Calculated properties

Sn2Ge3SiN8 (space group Cm, monoclinic), neutral vacant tin site (VSn) (4-fold site), 28 atoms per supercell; optB88-vdW; calculated highest occupied to lowest unoccupied eigenvalue gap 0.026 eV
PdPt3S3Te (space group Pm, monoclinic), iron substituting for platinum (FePt) (next to 2 S and 2 Te), doped with 16.7% iron; DFT (PBEsol) (remark: doubtful: the moment doesn't fit the electron count, so bands are partly filled on this k-mesh); calculated highest occupied to lowest unoccupied eigenvalue gap 0.000 eV
gallium selenide (GaSe) (space group P-6m2, hexagonal), germanium substituting for gallium (GeGa) (site 1 of 2), 1 of 16 replaced; PBE+D3(BJ); calculated highest occupied to lowest unoccupied eigenvalue gap 0.000 eV
MgZnSi2N4 (space group P21, monoclinic), carbon substituting for nitrogen (CN) (site 4 of 4), doped with 6.25% carbon; PBE0@PBE; calculated highest occupied to lowest unoccupied eigenvalue gap 2.563 eV; total spin moment per cell 1 μ_B; max. atomic spin moment ms 0.201 μ_B